DFT results

compound  system  theory  remark  Bader charge on the adsorbate (net) [e]  Δφ on adsorption [eV]  highest adsorbate normal-mode frequency (harmonic approximation) [1/cm]
CH4* on CH3-precovered Ru(10-15), 7.4 CH3 nm⁻²  periodic surface cell of 1.35 square nanometres  rev-vdW-DF2  -  -0.01  -0.03  3054
rhodium acetylacetonate Rh(acac)3 on rhodium (211) precovered with aluminum at 5.6 atoms/nm²  1.78 nm² cell, acac: acetylacetonate  rev-vdW-DF2  -  -1.28  -1.17  3110
CH2 on Mo(110) with 10.7 preadsorbed F atoms per nm²  periodic surface cell of 1.12 square nanometres  rev-vdW-DF2  the layer rearranges into a higher form than its reference, and a lower one may exist; the layer has a lower arrangement that the search missed  -0.69  -0.09  2948
AlH(CH3) adsorbed on Al-terminated RuAl(100) precovered with 1.9 chd per nm²  1.61 nm² cell, chd: 1,3-cyclohexadiene  rev-vdW-DF2  -  0.15  0.07  3002
SiH4 adsorbed on Ru/Si-terminated CsCl-type RuSi(110) precovered with 13.4 O per nm²  0.97 nm² cell  rev-vdW-DF2  the surface itself rearranges; the layer rearranges into a lower form than its reference; it may split as it lands; may include a further rebuilding of the surface  0.01  0.01  2184